First-principles data

1. tantalum pentoxide (Ta2O5) (Cmmm), Ta-site Nb, 1 in 8: PW91 (remark: doubtful: it includes the strain energy of another functional's geometry) substitution energy E_sub 0.75 eV
2. scandium aluminum nitride Sc3Al2N5 (Immm): r2SCAN+rVV10 computed band gap 0.88 eV
3. HfSnSi2O8 (Cmm2), neutral O vacancy (site 3 of 4), 24-atom cell: PBE largest displacement of a host atom 0.655 Å
4. SnSiO4(010) slab (Cmmm), 6.4 Å film: HSE06@PBE computed band gap 3.33 eV